First-principles data

NaCu2O2 (space group C2/m, monoclinic) by r2SCAN+U → volume 12 Å³/atom